Simulation summary

Compound, System, Functional, Remark, Result
amorphous SiO2 with one OH group to six Si (modelled as Si36O75H6), "reaction Si-O + H2 → Si-H + H-O of one molecule with one Si-O bond, at one 1.63 Å bond picked for a low transition state, with the attacked Si bonded to 4 O, and the leaving O to 2 Si at an angle of 138° to the bond, at the transition state", r2SCAN+rVV10, the glass is a bond-switching model, imaginary frequency ν‡ with the rest of the glass network frozen 1000 cm-1; Si(attacked)–O(leaving) distance 1.93 angstrom; Si–H attack distance (target atom to the attacking atom of the molecule) 1.66 angstrom; d(H_attacking–H_transferred) 0.97 angstrom; d(O_leaving–H_transferred) 1.26 angstrom
aminated m-HfO2(001) with 3.8 bridging NH2/nm² and 3.8 bridging OH/nm², "Cl atom (in ClMoO2; bonded to Mo; accepting an H bond from N) of the adsorbed product of the step N-H* + MoO2Cl2 → N-MoO2Cl* + HCl, areal coverage of 0.95 per square nanometer", PBEsol ΔSCF on r2SCAN+rVV10 geometries, "its lab check passed, but had no case like this; the surface is metastable, as it has a lower form; the product may have lower forms", "Cl 2p3/2 core ionization energy (relative to the vacuum level of the surface with no adsorbate, calibrated using one experimental peak) 202.97 eV"